Simulation summary

LAK predicts that hexagonal BaAg₅ (P6/mmm) (relaxed using the r2SCAN functional) has an average Fermi velocity of 7.65 ×10⁵ m/s. DFT-PBEsol predicts that hexagonal BaAu₂ (P6/mmm) (relaxed using the r2SCAN functional) has an average Fermi velocity of 8.32 ×10⁵ m/s. r2SCAN with spin–orbit coupling predicts that LiIrB (Fddd) (r2SCAN structure, axes a < b < c) has an average Fermi velocity of 4.65 ×10⁵ m/s. DFT-r2SCAN predicts that hexagonal LuRh₃B₂ (P6/mmm) (relaxed using the r2SCAN functional) has an average Fermi velocity of 6.28 ×10⁵ m/s.